{"compound": "gaseous Mo(PhEt)2", "system": "name: bis(ethylbenzene)molybdenum", "method": "ωB97M-V without VV10//ωB97X-D3(BJ)", "μ_tot [D]": 0.39}
{"compound": "hexagonal molybdenum monophosphide (MoP)", "space_group": "P-6m2", "system": "WC structure, under uniaxial tensile stress along [2-1-10]", "method": "r²SCAN", "shortest interatomic distance d(Mo–P) at the highest stress for pairs that were neighbours before straining [angstrom]": 2.43, "longest Mo-P distance at maximum stress among pairs that are neighbours in the undeformed lattice [angstrom]": 2.54}
{"compound": "gas-phase ion-pair formation e⁻ + GeMe3(CF3) → GeMe3⁺ + CF3⁻ + e⁻", "method": "B2GP-PLYP-D3(BJ)//ωB97X-D3(BJ)", "remark": "not checked against measurements", "thermochemical threshold Eth(0 K) [eV]": 8.12}
{"compound": "the reaction CH* → C* + H* on Si-terminated tetragonal WSi2(112)", "method": "harmonic transition-state theory on rev-vdW-DF2", "remark": "this method missed its lab check on barriers; the surface itself rearranges", "log10 k_fwd (s⁻¹) at 200 °C": -5.4, "log10 k_fwd (s⁻¹) at 300 °C": -2.1, "log10 k_fwd (s⁻¹) at 400 °C": 0.2, "common logarithm of the rate constant of the back reaction in s⁻¹ per site, at 300 °C and unit coverages": 4.2}
{"compound": "bare Ru(0001)", "system": "reaction HfI4 → HfI3* + I* at a full inhibitor layer of aniline (bound by aniline → C6H6N* + ½ H2; 1.9 per nm²), 1.57 nm² cell", "method": "optB88-vdW//r²SCAN+rVV10", "remark": "not checked against measurements; the inhibitors move aside, over an unknown barrier", "ΔE, separated reactants → adsorbed products [eV]": -3.70}
{"compound": "bcc Mo(110)/Mo(110) interface with 3.6 × 10¹⁴ C atoms/cm² between the two sides", "system": "written bottom/top, parallel close-packed rows", "method": "r²SCAN", "remark": "this method missed its lab check; an idealized interface", "work of separation W_sep at the weakest plane [J/m²]": 5.44}
{"compound": "a-InGaZnO (In:Ga:Zn = 1:3:6)", "system": "O atom (bonded to 1 Ga and 3 Zn; 3.61 Å from the defect) at an O vacancy holding one H (charge -1; as H on metal; the missing O was bonded to 1 Ga and 2 Zn; nearest metals Ga at 1.5 Å, Zn at 1.7 Å, Zn at 1.8 Å, Zn at 2.7 Å and Ga at 3.3 Å)", "method": "HSE06 on r²SCAN geometries", "remark": "such values missed their lab check; a learned potential made the glass; metals trap two of the electrons, and in HSE06 such forms are almost never as stable as charge +1; the sign means little, as η is near 1", "¹⁷O quadrupole coupling constant (C_Q) [MHz]": 1.38}
{"compound": "splitting of a free CFClBr2 molecule into neutral CFBr2 and Cl fragments", "method": "PBE0-D3(BJ)//ωB97X-D3(BJ)", "remark": "not checked against measurements", "D_0 [eV]": 3.09}
{"compound": "F⁻-assisted hydrolysis of the Si–O bond in Si(OSiH3)2F-OSiH3 (SiO2 cluster model) in aqueous solution", "system": "3 additional explicit H₂O, etchant at 1 mol L⁻¹, associative reaction path", "method": "LC-ωPBE-D3(BJ)/SMD//B3LYP-D4", "remark": "this method missed its lab check", "overall free-energy barrier ΔG‡ (25 °C, largest climb from the reactants or any earlier minimum) [kJ mol⁻¹]": 52.3, "log10(k_Eyring/s⁻¹) per bond at 25 °C with 1 mol/L etchant": 3.6}
{"compound": "a-InGaZnO (In:Ga:Zn = 4:2:3)", "system": "Zn atom (bonded to 5 O; 3.77 Å from the defect) at an O vacancy (charge +2; the missing O was bonded to 2 In and 2 Zn; nearest metals In at 2.2 Å, Zn at 2.3 Å, Zn at 2.4 Å, In at 2.5 Å and In at 3.4 Å)", "method": "HSE06 on r²SCAN geometries", "remark": "such values missed their lab check; a learned potential made the glass; the sign means little, as η is near 1", "nuclear quadrupole coupling constant C_Q of ⁶⁷Zn [MHz]": -13.2}
{"compound": "CH3Cl adsorption complex on clean Cu(111)", "system": "adsorbed without dissociation, 1.14/nm²", "method": "r²SCAN+rVV10", "Bader charge on the adsorbate (net, positive for electron loss) [e]": 0.02, "work function shift upon adsorption [eV]": -0.81}
{"compound": "gas-phase dissociative ionization e⁻ + GeMe3F → GeMe2F⁺ + CH3 + 2 e⁻", "method": "PBE0-D3(BJ)//ωB97X-D3(BJ)", "remark": "not checked against measurements", "thermochemical threshold Eth(0 K) [eV]": 10.40}
{"compound": "underdense amorphous InGaZnO4 of density 4.75 g/cm³", "system": "O atom (bonded to 3 In at 2.04 to 2.13 Å), defect-free, melt-quenched sample 1", "method": "r²SCAN with semicore states", "remark": "such values missed their lab check; a learned potential made the glass", "¹⁷O quadrupole coupling constant (C_Q) [MHz]": 5.55}
{"compound": "tetragonal hafnium orthosilicate (HfSiO4)", "space_group": "I41/amd", "system": "V_Si, total spin moment of 4 μB in the +2 charge state and 3 μB in the +1 charge state, with a metastable structure in the +1 charge state", "method": "HSE", "remark": "the same atoms are lower as another defect; such energies were too low in their lab check", "classical (Franck-Condon) emission energy for radiative electron capture at charge +2 [eV]": 5.55, "vertical absorption energy for exciting a valence band electron to the defect at charge +2 [eV]": 1.70}
{"compound": "gas-phase protolysis Pt(MeCp)(CH3)3 + N2H4 → Pt(NH2NH)(CH3)3 + MeCpH", "system": "MeCpH: 1-methylcyclopentadiene", "method": "ωB97M-V//ωB97X-D3(BJ)", "Eckart tunnelling correction κ for the highest-energy TS at 100 °C": 1, "Eckart tunnelling correction κ for the highest-energy TS at 200 °C": 1, "Eckart tunnelling correction κ for the highest-energy TS at 300 °C": 1, "Eckart tunnelling correction κ for the highest-energy TS at 400 °C": 1}
{"compound": "trigonal tantalum heminitride (Ta2N)", "space_group": "P-31m", "system": "H_i, at 1 bar H2, assuming no compound formation", "method": "r²SCAN+rVV10 on rescaled r²SCAN geometries", "remark": "not checked against measurements", "log₁₀ solubility of H (H/host atomic ratio) at 100 °C": -6.7, "log₁₀ solubility of H (H/host atomic ratio) at 400 °C": -5.3, "log₁₀ solubility of H (H/host atomic ratio) at 800 °C": -4.6}